[r2SCAN] AsO5Sb(011) (space group No. 19) (remark: may be polar): specific surface energy = 1.16 J/m2
[r2SCAN] Al3BN4(11-1) (space group No. 8): specific surface energy = 1.91 J/m2
[r2SCAN] MgNiGe (space group Pnma), (100) surface, no spin: specific surface energy = 1.19 J/m2
[r2SCAN] As2S5(110) (space group No. 14): specific surface energy = 0.14 J/m2
[r2SCAN] CdGaNO(010) (space group No. 29): specific surface energy = 1.02 J/m2
[r²SCAN+rVV10] Bi4MgTe7(10-14) (space group No. 164): specific surface energy = 0.45 J/m2
[r²SCAN+rVV10] Sb3Se2(001) (space group No. 12): specific surface energy = 0.27 J/m2
[r2SCAN] Ba3Ge2Si2(001) (space group No. 71): specific surface energy = 0.29 J/m2
[r²SCAN+rVV10] Bi2FeLu6(10-10) (space group No. 189): specific surface energy = 1.08 J/m2
[r²SCAN+rVV10] Dy2S4Zn(101) (space group No. 62): specific surface energy = 0.83 J/m2
[r2SCAN] ZnTi4N3 (space group Cmcm), (021) surface: specific surface energy = 1.97 J/m2
[r2SCAN] beta-B4O7Sn(100): specific surface energy = 0.67 J/m2
[r²SCAN+U] Cs2TlMoF6 (space group Fm-3m), (110) surface: specific surface energy = 0.27 J/m2
[r2SCAN] Zr2NiP (space group P21/m), (10-1) surface, no spin: specific surface energy = 1.70 J/m2
[r2SCAN] Ge2Lu(010) (space group No. 63): specific surface energy = 1.07 J/m2
[r2SCAN] Cd3MnTe4(102) (space group No. 121): specific surface energy = 0.30 J/m2